Calculated properties

When the initial uptake of Mo(CO)6 after the inhibitor 1,3-dimethylimidazol-2-ylidene (100 Pa; a layer with a one-molecule gap in each cell wherever it stays) on bare W(110) versus amorphous Si3N4 with 4.3 NH2 and 4.3 NH per nm² (partial pressure of the precursor: 10 Pa) is calculated with transition-state theory on rev-vdW-DF2//r2SCAN+rVV10 (no better than guessing on published processes) (remark: this method missed its lab check on sticking probabilities; first steps on ideal surfaces, not a film's selectivity; one patch of a glass that a learned potential made; the slab has a lower form; this approach missed its lab check on selectivity; uptake on W(110) may be too high), the log10 uptake rate on W(110) minus log10 uptake rate on Si3N4 at 150 °C is 13.2, the log10 uptake rate on W(110) minus log10 uptake rate on Si3N4 at 250 °C is 11.5 and the log10 uptake rate on W(110) minus log10 uptake rate on Si3N4 at 350 °C is 10.3.